crystal & symmetry & case & functional & result & experiment \\
\hline
vanadium disilicide & No. 70 & - & r2SCAN meta-GGA & total EPC strength λ 0.260; electron mean free path at 300 K 7.658 nm & - \\
Nb-Ir-Co compound NbIrCo & No. 194 & uniaxially strained by +2.4% along [11-20] & PET-OMat-S (machine-learned potential) & frequency of the lowest Γ-point optical mode (negative values denote imaginary frequencies) 84.43 cm^-1 & - \\
Co4Rh & I4/m & - & r2SCAN meta-GGA & computed Eg 0.0 eV & - \\
LaYRhPd & Amm2 & - & r2SCAN+rVV10 & electronic density of states near the Fermi level (within about 0.2 eV) 0.579 states/eV per atom; ⟨vF⟩ 4.543 10⁵ m/s & - \\
ZrPt2Se5Te & No. 8 & - & optB88-vdW & atomic volume 25 Å³ per atom & - \\
ordered In0.75Al0.25Bi & No. 160 & - & DFT (PBEsol) & electronic density of states near the Fermi level (within about 0.2 eV) 0.077 states/eV per atom & - \\
gallium aluminum selenide GaAlSe3 & No. 9 & - & WC & orientationally averaged effective hole mass (harmonic average) 1.022 m_0 & - \\
MnP-type nickel germanide & - & - & rev-vdW-DF2 & electronic density of states near the Fermi level (within about 0.2 eV) 0.321 states/eV per atom & - \\
In2AsAlSb4 & Pm & - & DFT-LDA & electronic density of states near the Fermi level (within about 0.2 eV) 0.091 states/eV per atom & - \\
In2Al5P3Bi4 & No. 160 & at the lattice parameters of In2Al5P3Sb4 & r2SCAN meta-GGA & avg. NN distance rNN 2.531 angstrom; avg. NN distance at the Bi site (4 neighbors) 2.688 angstrom & - \\
barium silver arsenide Ba2AgAs & No. 166 & - & r2SCAN meta-GGA & lattice parameter a 4.818 angstrom; lattice constant c 23.90 angstrom; volumetric mass density 4.744 g/cm3; avg. NN distance rNN 3.346 angstrom & - \\
BeSe & P-3m1 & on the lattice of BeS & HSE06+D3(BJ) & computed Eg 3.3 eV & unstrained BeSe (F-43m): band gap 4.2 eV \\
zirconium niobium carbide ZrNb2C & No. 65 & - & r2SCAN meta-GGA & atomic volume 16 Å³ per atom & - \\
Zr2SnPtSe8 & P3m1 & +3% biaxial strain in the (0001) plane, other dimensions held & HSE06+D3(BJ) & computed lowest direct bandgap 1.067 eV; strain energy Es 21.32 meV/atom; average in-plane stress (tensile positive) 4.665 GPa & - \\
silver copper aluminum telluride AgCuAl2Te4 & No. 82 & +2% equibiaxial strain in (100) & r2SCAN meta-GGA & lattice constant c 12.36 angstrom; volumetric mass density 5.184 g/cm3; avg. NN distance rNN 2.645 angstrom; d_min(Te–first shell) 2.613 angstrom; longest Te–neighbour distance in the first coordination sphere 2.786 angstrom; lattice strain perpendicular to the (100) planes -2.392 % & - \\
Mg2SnGeO6 & No. 146 & - & DFT (PBEsol) & computed lowest direct bandgap 3.313 eV & - \\